Ba3SrS4 (space group Pm-3m), Mg substituting for Sr, 1 in 4
functional: PBE
remark: doubtful
energy of substitution: 2.34 eV

LaY₂N₃ (space group P3̄m1, no. 164), S incorporated on the N sublattice (next to 3 La and 3 Y), 1 in 12
functional: PBEsol
energy of substitution: -0.64 eV

SnGeS₃Se (space group P1, no. 1), As incorporated on the S sublattice (site 1 of 3), 1 in 18
functional: PBEsol
energy of substitution: 1.38 eV

CaPtSi₃ (space group I4mm, no. 107), Ba incorporated on the Ca sublattice, 1 in 5
functional: PBEsol
energy of substitution: 0.27 eV

LiPd₂Sn (space group Fm3̄m, no. 225), Cu incorporated on the Pd sublattice, 1 in 16
functional: r²SCAN
energy of substitution: 1.06 eV

Rh₃Si₂ (space group P3̄m1, no. 164), Co incorporated on the Rh sublattice (12-fold site), 1 in 18
functional: r2SCAN+rVV10
remark: doubtful: it includes the strain energy of another functional's geometry
energy of substitution: 1.07 eV

TaWMoN₃ (space group P3m1, no. 156), Cl incorporated on the N sublattice (next to 3 Mo and 3 Ta), 1 in 12
functional: PBEsol
remark: doubtful: it includes the strain energy of another functional's geometry
energy of substitution: 4.45 eV

TiSn3S8 (space group R-3m), Te substituting for S (next to 2 Sn and 1 Ti), 1 in 16
functional: r²SCAN
energy of substitution: 0.82 eV

Mg4GaBi (space group R-3m), Ag substituting for Mg (10-fold site), 1 in 16
functional: PET-OMat-S (machine-learned potential)
energy of substitution: 0.07 eV

NiO (space group R3̄m, no. 166), Fe incorporated on the Ni sublattice, 1 in 14
functional: PBEsol
remark: doubtful: it includes the strain energy of another functional's geometry
energy of substitution: -0.29 eV

PbSi₁₁ (space group P3m1, no. 156), As incorporated on the Si sublattice (site 5 of 11), 1 in 44
functional: r²SCAN
energy of substitution: 0.46 eV

beta-Si₃N₄, O incorporated on the N sublattice (site 1 of 2), 1 in 16
functional: PBEsol
energy of substitution: 1.06 eV

Cu2InGaO4 (space group P-3m1), Sn substituting for Ga, 1 in 4
functional: PET-OMAD-S+D3(BJ) (machine-learned potential)
energy of substitution: 1.14 eV

PtSnS (space group P2₁3, no. 198), As incorporated on the S sublattice, 1 in 8
functional: PET-OMat-S (machine-learned potential)
energy of substitution: 0.63 eV

B1 ZnO, F incorporated on the O sublattice, 1 in 16
functional: AM05
remark: doubtful: it includes the strain energy of another functional's geometry
energy of substitution: 0.53 eV

LaBi₂FeO₆ (space group R3, no. 146), Ge incorporated on the Bi sublattice (6-fold site), 1 in 6
functional: r²SCAN
remark: doubtful: it includes the strain energy of another functional's geometry
energy of substitution: 0.50 eV

γ-CuBr (space group F-43m), Ni substituting for Cu, 1 in 16
functional: PBEsol
energy of substitution: 1.03 eV

Ga₄AsPSb₂ (space group Pm, no. 6), Si incorporated on the P sublattice, 1 in 4
functional: r²SCAN
energy of substitution: 1.23 eV

Hf₃TiC₄ (space group Cmmm, no. 65), Zr incorporated on the Ti sublattice, 1 in 4
functional: AM05
remark: doubtful: it includes the strain energy of another functional's geometry
energy of substitution: -0.20 eV

Mg₂BeCd₂Te₅ (space group Cm, no. 8), Sb incorporated on the Te sublattice (site 3 of 5), 1 in 15
functional: PBE
energy of substitution: 2.05 eV

La2Ti2O7 (space group Cmc21), Nb substituting for Ti (site 2 of 2), 1 in 8
functional: AM05
remark: doubtful: it includes the strain energy of another functional's geometry
energy of substitution: 1.91 eV

Ga₄P₃As (space group Amm2, no. 38), Zn incorporated on the Ga sublattice (next to 2 As and 2 P), 1 in 16
functional: PBE+D3(BJ)
remark: doubtful: it includes the strain energy of another functional's geometry
energy of substitution: 0.86 eV

Zn2SeS (space group P-4m2), P substituting for S, 1 in 8
functional: PBEsol
remark: doubtful: it includes the strain energy of another functional's geometry
energy of substitution: 2.15 eV

6R-CaSi₂ (space group R3̄m, no. 166), Al incorporated on the Si sublattice (site 1 of 2), 1 in 16
functional: WC
remark: doubtful: it includes the strain energy of another functional's geometry
energy of substitution: 0.40 eV

MnP-type PdGe (space group Pnma), Si substituting for Ge, 1 in 16
functional: PBEsol
energy of substitution: -0.21 eV

Hf₂N₂S (space group P6₃/mmc, no. 194), As incorporated on the S sublattice, 1 in 6
functional: TPSS
remark: doubtful: it includes the strain energy of another functional's geometry
energy of substitution: 2.80 eV

ZrTiSi4 (space group Amm2), Al substituting for Si (site 4 of 4), 1 in 20
functional: LDA
remark: doubtful: it includes the strain energy of another functional's geometry
energy of substitution: 0.05 eV

TiTaAl₂ (space group Cmmm, no. 65), Mo incorporated on the Ta sublattice, 1 in 9
functional: PBEsol
energy of substitution: 0.13 eV

CdS (space group I4/mmm), Ga substituting for Cd, under +3% of biaxial strain in the (001) plane, 1 in 16
functional: PBEsol
energy of substitution: 0.04 eV

Sc₂InN₃ (space group P3̄m1, no. 164), S incorporated on the N sublattice (next to 3 In and 3 Sc), 1 in 12
functional: PBEsol
remark: doubtful: it includes the strain energy of another functional's geometry
energy of substitution: 1.47 eV

In₂Ga₂Se₃Te (space group P3m1, no. 156), Mn incorporated on the In sublattice (site 1 of 2), 1 in 8
functional: rSCAN
remark: doubtful: it includes the strain energy of another functional's geometry
energy of substitution: 0.55 eV

Ga₃AsSb₂ (space group I4̄m2, no. 119), Se incorporated on the As sublattice, 1 in 5
functional: PET-OMat-S (machine-learned potential)
energy of substitution: -0.18 eV